At the r2SCAN+U+rVV10 level, KMo2O2Cl7 (C2/c) shows a hole mass (at 7° from the normal to the ab plane) of 6.7 m_e, a hole mass (along b) of 14 m_e and a hole mass (at 7° from a) of 23 m_e.